First-principles data

At the r2SCAN+rVV10 level, the P63/mmc Mg(10-11)/I4/mcm Nb5Ge3(110) interface shows a work of separation of 2.24 J/m², a shortest distance across of 2.70 Å and a contact potential of -0.0263 eV.
According to r2SCAN+rVV10, Pm-3m KMgF3(100) on R-3m YOF(01-12), fit 2 has a work of separation of 0.688 J/m², a shortest distance across of 2.05 Å and an interface dipole of 0.0199 eV.
At the r2SCAN+rVV10 level, the Fm-3m BaF2(110)/P42/mnm SnO2(110) interface shows a work of separation of 1.09 J/m², a shortest distance across of 2.03 Å and an interface dipole of -3.11 eV.
According to r2SCAN+rVV10, I41/a CaMoO4(001) on Fd-3m Si(100) has a work of separation of 1.47 J/m², a shortest distance across of 1.65 Å and an interface dipole of -0.286 eV.